Simulation summary

According to DFT (PBEsol), D019 Mn3Ge (uniaxial strain ε = -2.25% along [0001]) (remark: without LO-TO splitting) has a maximum zone-center phonon frequency (no LO-TO splitting) of 330 cm^-1. At the r2SCAN meta-GGA level, GaNi4Nb in C2/m (+2% biaxial strain parallel to (010), zero out-of-plane strain) (remark: without LO-TO splitting) shows a maximum zone-center phonon frequency (no LO-TO splitting) of 282 cm^-1. According to BEEF-vdW, Ni2AuCd in P4/mmm (remark: without LO-TO splitting) has a maximum zone-center phonon frequency (no LO-TO splitting) of 206 cm^-1. At the HSE06 hybrid DFT level, Al3InN2As2 in P3m1 (remark: without LO-TO splitting) shows a maximum zone-center phonon frequency (no LO-TO splitting) of 701 cm^-1. At the HSE06 hybrid DFT level, SnZn3Se4 in I-42m (remark: without LO-TO splitting) shows a maximum zone-center phonon frequency (no LO-TO splitting) of 207 cm^-1. At the HISS level, InCuBaSi2 in I-4m2 (fixed BaCuAlSi2 cell) (remark: without LO-TO splitting) shows a maximum zone-center phonon frequency (no LO-TO splitting) of 460 cm^-1. At the MACE-MPA-0 (machine-learned potential) level, V2SbS in R3m (remark: without LO-TO splitting) shows a maximum zone-center phonon frequency (no LO-TO splitting) of 354 cm^-1. At the DFT (PBEsol) level, Ag2Pt3Mg in P-3m1 (remark: without LO-TO splitting) shows a maximum zone-center phonon frequency (no LO-TO splitting) of 272 cm^-1. At the r2SCAN meta-GGA level, Ag5LaF8 in I-4m2 (remark: without LO-TO splitting) shows a maximum zone-center phonon frequency (no LO-TO splitting) of 416 cm^-1. At the r2SCAN meta-GGA level, WSnO5 in Amm2 (remark: without LO-TO splitting) shows a maximum zone-center phonon frequency (no LO-TO splitting) of 914 cm^-1. According to PET-OMAD-S (machine-learned potential), Zn2Cd2Se3Te in Pm (remark: without LO-TO splitting) has a maximum zone-center phonon frequency (no LO-TO splitting) of 208 cm^-1. At the vdW-DF2 level, InSiTe3 in P-31m (uniaxial strain ε = -2.4% along [1-100]) (remark: without LO-TO splitting) shows a maximum zone-center phonon frequency (no LO-TO splitting) of 427 cm^-1. According to N12, HgMgS2 in R-3m (remark: without LO-TO splitting) has a maximum zone-center phonon frequency (no LO-TO splitting) of 381 cm^-1. According to EAM (force field), Pt5W in P-62m (remark: without LO-TO splitting) has a maximum zone-center phonon frequency (no LO-TO splitting) of 148 cm^-1. According to DFT (PBEsol), Ga3PdSc3Ge2 in P-62m (remark: without LO-TO splitting) has a maximum zone-center phonon frequency (no LO-TO splitting) of 259 cm^-1. At the HISS level, BaSrIn in F-43m (remark: without LO-TO splitting) shows a maximum zone-center phonon frequency (no LO-TO splitting) of 91 cm^-1.